Within optB88-vdW//rev-vdW-DF2, cyclo[CCHCHCHCH] adsorbed on Al-terminated γ-TiAl(110) (remark: the same calculation in rev-vdW-DF2 missed its lab check) is found to have a formation energy (against CH4(g) and H2(g)) of 5.81 eV.
The reaction O-SiHCl2* + H → O-SiHCl* + HCl (ligand's removal by a hydrogen atom; following O-H* + SiHCl3 → O-SiHCl2* + HCl; the grafted Si is bonded to one O of the surface) on (101) face of α-cristobalite (SiO₂) bearing 4.9 single silanols (≡Si–OH) per square nanometre (1.63 nm² surface cell) was studied in HSE06-D3(BJ)//r2SCAN+rVV10 with a CCSD(T) cluster correction (remark: not checked against measurements; no other adsorption site was searched), where its adsorption energy before reaction (negative if bound) equals -0.02 eV.
Within PBE0-D3(BJ), gaseous SiMe(NH2)3 is found to have a Si-C distance (centre to ligand) of 1.867 Å, a Si-N distance (centre to ligand) of 1.723 Å, an intrinsic atomic orbital charge on the central Si of 1.48 e and a Bader charge on the central Si of 3.10 e.
an extra Rh atom in amorphous HfSiO4 (charge +1, mean over cells) was studied in r2SCAN meta-GGA (remark: not checked against measurements; a learned potential made the glass), where its barrier to migrate 10 Å from its lowest site equals 1.16 eV.
An O atom (bonded to 1 In, 2 Ga and 1 Zn; 3.19 Å from the defect) at an O vacancy holding one H (charge -1; as H on metal; the missing O was bonded to 1 In, 2 Ga and 1 Zn; nearest metals Ga at 1.8 Å, In at 2.0 Å, In at 2.2 Å, Zn at 2.5 Å and In at 3.2 Å) in amorphous phase of In-Ga-Zn-O with 1:2:1 cation stoichiometry was studied in r2SCAN meta-GGA (remark: not checked against measurements; a learned potential made the glass; the structure isn't a minimum in HSE06; metals trap two of the electrons, and in HSE06 such forms are almost never as stable as charge +1; without the cell's charged background, about 0.2 eV higher per unit of positive charge; with the core hole its sign may differ), where its initial-state O 1s binding-energy shift (relative to its element's mean in the defect-free film) equals 0.26 eV and its initial-state O 1s binding-energy shift (relative to the same atom without the defect) equals 0.04 eV.
Within rev-vdW-DF2, an ordered monolayer of the thiol C18H38S (R-SH → RS* + ½ H2, R = octadecyl) on bare Cu(111) (3.64 molecules per nm², 1 per cell) (remark: this kind of calculation missed its lab check; without the metal adatoms that real thiolates bind) is found to have a monolayer thickness (from the uncoated surface's top atom to the molecules', not counting H) of 15.9 Å.
Within HSE06 hybrid DFT, Bi incorporated on the Hf sublattice in ordered Hf₀.₅Zr₀.₅O₂ in P1̄, triclinic (atomically ordered alloy) (remark: spin-orbit coupling matters here, and is left out; the host's gap may be too narrow; this method missed its lab check) is found to have a transition level above valence band (+1/-1) of 2.01 eV and a transition level below conduction band (+1/-1) of 3.44 eV.
Vacancy-mediated Ge diffusion in CuAl₂ in I4/mcm, tetragonal (substitutional on the Al site, paired with V_Al) was studied in r2SCAN meta-GGA, where its Bader charge of Ge (at the transition state) equals -1.04 e, its magnetic moment of Ge (at the transition state) equals 0.0 μB, its relaxation volume (at the transition state) equals 1.6 Å³, its shortest Ge-Cu distance (at the transition state) equals 2.33 Å and its shortest Ge-Al distance (at the transition state) equals 2.50 Å.
Within LAK + Landauer transport, the Σ7 (321)[-111] symmetric tilt grain boundary in bcc Mo (remark: the same calculation in r2SCAN missed its lab check) is found to have a specific resistance of 0.798 fΩ m², a mean electron reflection probability of 47.8 % and a Landauer conductance per area of 0.5988 ×10¹⁵ S/m².
the aqueous half-reaction [VF2(H2O)4]⁺ + e⁻ ⇌ [VF2(H2O)4] was studied in LC-ωPBE-D3(BJ)/SMD//B3LYP-D4 with no outer waters and a literature proton hydration energy (remark: the same calculation in ωB97M-V/SMD missed its lab check; the method's mean absolute error on like measurements is 0.44 V), where its standard reduction potential vs SHE equals -0.78 V.
Within r2SCAN meta-GGA, Mo at the (112̄4)[11̄00] symmetric tilt grain boundary in hcp Ru (Ru-site substitution, solute areal density 1.55 nm⁻²) is found to have a shortest Mo-Ru distance of 2.61 Å, a Bader charge of the Mo solute of 0.85 e and an expansion normal to the boundary, relative to the clean one of 0.01 Å.
the reaction RuCl(CO)* → RuCl* + CO* on Ru/Si-terminated CsCl-type RuSi(110) was studied in RPBE//rev-vdW-DF2 (remark: this method puts whole depositions too far uphill), where its reaction energy (each species adsorbed separately) equals 0.09 eV.
Within DD-r2SCAN, the Ta interstitial in Si-I (N↑ − N↓ equivalent to 1 μB at q = 0 and 0 μB at q = -1) (remark: such barriers missed their lab check, and real ones can be far lower) is found to have a classical capture barrier from the configuration-coordinate curves (electron capture at charge 0) of 0.10 eV and a Marcus capture barrier (electron capture at charge 0) of 0.06 eV.
The H interstitial in diamond (C) (most stable configuration of each charge state) was studied in DD-r2SCAN, where its transition level above valence band (0/-1) equals 4.14 eV, its pressure coefficient of the transition level's height above the valence band (0/-1) equals 3 meV/GPa and its pressure coefficient of the transition level's depth below the conduction band (0/-1) equals 2 meV/GPa.
the reaction TiF* + H* → Ti* + HF* on Si-terminated C49-TiSi2(021) (axes a < c < b) was studied in r2SCAN+rVV10//rev-vdW-DF2 (remark: this method puts whole depositions too far uphill), where its reaction energy (each species adsorbed separately) equals 2.56 eV.
atomic C adlayer on Ni(111) (0.85 nm² surface supercell) was studied in r2SCAN+rVV10//rev-vdW-DF2 (remark: not checked against measurements; the surface itself rearranges; lies above a mixture of thinner and denser layers in rev-vdW-DF2), where its mean formation energy per adsorbate (7.1 per nm², against CH4(g) and H2(g)) equals 1.94 eV.